Computed values

CdHf [P4/nmm]; HSEsol; mean density of states in a window of roughly ±0.2 eV centred on E_F: 0.364 states/eV per atom; Fermi velocity averaged over the Fermi surface: 6.343 10⁵ m/s